DFT results

[r²SCAN] KNa3H4 (Pm-3m): heat of formation = -0.24 eV atom⁻¹